DFT results

In2MgTe2Se2 (C2, #5) | r2SCAN+rVV10 and r2SCAN (remark: signs depend on the cell's orientation) | piezoelectric constant e14 0.04 C m⁻² | piezoelectric constant e16 -0.19 C m⁻² | piezoelectric constant e21 -0.23 C m⁻² | piezoelectric constant e22 -0.01 C m⁻² | piezoelectric constant e23 0.17 C m⁻² | piezoelectric constant e25 0.02 C m⁻²
MoTa12O33 (C2, #5) | r2SCAN (remark: signs depend on the cell's orientation) | piezoelectric constant e34 0.02 C m⁻² | piezoelectric constant e36 -0.03 C m⁻²
NbAg3Se2S2 (Cmm2, #35) | r2SCAN+rVV10 and r2SCAN (remark: signs depend on the cell's orientation) | piezoelectric constant e15 0.04 C m⁻² | piezoelectric constant e24 -0.05 C m⁻² | piezoelectric constant e31 0.04 C m⁻² | piezoelectric constant e32 -0.05 C m⁻² | piezoelectric constant e33 -0.01 C m⁻²
SnP2Se6 (R3, #146) | r2SCAN+rVV10 and r2SCAN (remark: signs depend on the cell's orientation) | piezoelectric constant e11 0.03 C m⁻² | piezoelectric constant e14 -0.11 C m⁻² | piezoelectric constant e15 0.03 C m⁻² | piezoelectric constant e22 -0.09 C m⁻² | piezoelectric constant e31 0.00 C m⁻² | piezoelectric constant e33 0.02 C m⁻²
BeZn3O4 (Pmn21, #31) | r2SCAN (remark: signs depend on the cell's orientation) | piezoelectric constant e15 0.46 C m⁻² | piezoelectric constant e24 0.48 C m⁻² | piezoelectric constant e31 0.57 C m⁻² | piezoelectric constant e32 0.60 C m⁻² | piezoelectric constant e33 -1.10 C m⁻²
BeZnS2 (Cm, #8) | r2SCAN (remark: signs depend on the cell's orientation) | piezoelectric constant e11 0.02 C m⁻² | piezoelectric constant e12 0.01 C m⁻² | piezoelectric constant e13 0.01 C m⁻² | piezoelectric constant e15 0.00 C m⁻² | piezoelectric constant e24 0.04 C m⁻² | piezoelectric constant e26 0.04 C m⁻²
HgAg2SiSe2S2 (C2, #5) | r2SCAN (remark: signs depend on the cell's orientation) | piezoelectric constant e34 0.33 C m⁻² | piezoelectric constant e36 -0.51 C m⁻²
NaBa4CuO4(CO3)2 (I-42m) | r2SCAN (remark: signs depend on the cell's orientation) | piezoelectric constant e14 0.73 C m⁻² | piezoelectric constant e36 0.12 C m⁻²